Computed values

Task: estimate the DFT-PBEsol result for BiFeB2O6 (space group R-3) (remark: not the ground state; doubtful: two programs disagree under PBEsol).
Answer: conduction-band effective mass 1.70 m0

Q: What does r2SCAN+D3(BJ) give for KInSiGeO6 (space group C2)?
A: The conduction-band effective mass is 0.39 m0.

Q: What does rev-vdW-DF2 give for monoclinic Cs2PbZn2Se3S (space group Cm, no. 8) (remark: doubtful)?
A: The conduction-band effective mass is 0.48 m0.

Q: What does DFT (LDA) give for orthorhombic CaAl2Se3S (space group Ccc2, no. 37)?
A: The conduction-band effective mass is 0.22 m0.

Task: estimate the DFT-r2SCAN result for ZrIrP (space group F-43m).
Answer: conduction-band effective mass 0.19 m0

Q: What does TASK give for BaMgNF (space group P4/nmm)?
A: The conduction-band effective mass is 0.77 m0.

Task: estimate the DFT-r2SCAN result for monoclinic Sr2As2O2Te3 (space group C2/m, no. 12).
Answer: conduction-band effective mass 0.32 m0

Task: estimate the rVV10 result for monoclinic zirconium tin bromide ZrSnBr8 (space group P2, no. 3).
Answer: conduction-band effective mass 1.65 m0

Q: What does TASK give for tetragonal Li2RbPSe4 (space group I-42m, no. 121)?
A: The conduction-band effective mass is 0.68 m0.

Task: estimate the DFT-r2SCAN result for rhombohedral sodium gallium indium iodide NaGaIn2I6 (space group R-3, no. 148).
Answer: conduction-band effective mass 2.26 m0

Q: What does HLE16 give for orthorhombic SrYAgSeTe2 (space group Cmcm, no. 63)?
A: The conduction-band effective mass is 0.73 m0.

Q: What does DFT-r2SCAN give for Ba3CaTe4 (space group Cmmm) (remark: doubtful)?
A: The conduction-band effective mass is 0.39 m0.